When Si-Si bond cleavage in Si(SiH3)2(OH)-SiH3 (a cluster model of silicon) by OH⁻ in aqueous solution (4 additional explicit water molecules, 1 M etchant, associative mechanism) is calculated with r²SCAN-D4/SMD//B3LYP-D4 (remark: this method missed its lab check), the ΔG(separated reactants → reactant complex) at 25 °C is -21.0 kJ mol⁻¹, the Gibbs free energy difference ΔG at 25 °C of transition state 1 (Si-O formation accompanied by H transfer) with respect to the sum of the isolated reactants is 23.7 kJ mol⁻¹, the G(first intermediate, adduct) − G(separated reactants) at 25 °C is 10.3 kJ mol⁻¹, the G(TS2) − G(separated reactants) for the Si–Si bond-breaking step at 25 °C is 35.5 kJ mol⁻¹, the relative free energy of the bond-cleaved second intermediate bearing a new group on its center (25 °C, sum of isolated reactants set to zero) is 4.4 kJ mol⁻¹ and the Gibbs free energy of TS3 (H transfer) relative to the separated reactants at 25 °C is -2.2 kJ mol⁻¹. We ran PBE0-D3(BJ)/SMD//B3LYP-D4 on the aqueous cleavage of the Ge-O bond of Ge(GeH3)3-OGeH3 (a cluster model of germanium's native oxide) by HF with H3O⁺ (with 3 extra water molecules treated explicitly, 1 mol L⁻¹ preassembled etchant, via an associative pathway) (remark: this method missed its lab check; a structure keeps a stray imaginary mode) and found that its ΔG(separated reactants → reactant complex) at 25 °C is -1.2 kJ mol⁻¹. When attack of H2O2 on the oxidized molybdenum nitride surface model MoO2(OH)-NHMoO2OH in water that cleaves Mo–N and leaves O–O intact (3 added explicit waters, c(etchant) = 1 mol/L, via initial addition of the new group to the metal) is calculated with r²SCAN-D4/SMD//B3LYP-D4 (remark: this method missed its lab check; includes the metal's uptake of water; the metal may hold too few waters; forms with a further bridge, which can be much lower, were left out), the ΔG(separated reactants → reactant complex) at 25 °C is -15.0 kJ mol⁻¹, the Gibbs free energy of the first transition state (Mo-O bond formation) relative to the separated reactants at 25 °C is -8.0 kJ mol⁻¹, the G_rel of the 1st intermediate (intact bond, new metal-bound group other than H2O, T = 25 °C, referenced to separated reactants) is -21.8 kJ mol⁻¹, the Gibbs energy ΔG of transition state 2 (transfer of hydrogen) relative to the infinitely separated reactants at 25 °C is -15.7 kJ mol⁻¹, the Gibbs energy of the 2nd intermediate with respect to the infinitely separated reactants at 25 °C (bond retained, new group other than water coordinated to the metal) is -22.4 kJ mol⁻¹ and the Gibbs free energy of TS3 (Mo-N bond cleavage) relative to the separated reactants at 25 °C is -24.7 kJ mol⁻¹. When the aqueous cleavage of the Zr-O bond of Zr(OH)3-OZr(OH)3 (a cluster model of ZrO2) by acid hydrolysis with H3O⁺ (no further explicit waters, etchant at 1 mol/L, hydrolysis) is calculated with LC-ωPBE-D3(BJ)/SMD//B3LYP-D4 (remark: this method missed its lab check; includes the metal's uptake of water; the metal may hold too few waters; with so few waters the separated reactants lie too high, so the etchant seems too reactive; forms with a further bridge, which can be much lower, were left out), the ΔG(separated reactants → reactant complex) at 25 °C is -91.9 kJ mol⁻¹, the transition-state Gibbs energy with respect to the separated reactants (Zr–O scission, 25 °C) is -34.2 kJ mol⁻¹ and the G_rel of the product complex (25 °C, reference: infinitely separated reactants) is -36.3 kJ mol⁻¹.